DFT results

monoclinic ZrO2, native oxygen interstitial (O_i), charge -1, spin 1/2, about C1 symmetry, nucleus: Zr with 8 O at 2.08 to 2.33 Å, 2.11 Å from the atom with the most spin; r2SCAN on HSE06 geometries (remark: this charge is never the stable one; the isotropic part is numerically unsure by about 3 MHz; the isotropic part lacks core polarization; in a test radical the isotropic part was over 25% off the all-electron value); isotropic hyperfine parameter a for zirconium-91: 14.2 MHz